Within B3LYP-D4/C-PCM, the third transition structure for aqueous oxidation of the Al-As bond in Al(OH)2(H2O)-AsH2 (AlAs cluster) by H2O2 (3 further explicit waters, etchant at 1 mol/L, multistep oxidation; at this point: As-O forms, Al-As breaks, O-O breaks and H transfer) is found to have a Al-As distance (bond to the leaving group) of 2.610 Å and a magnitude of the imaginary frequency of 476 cm-1.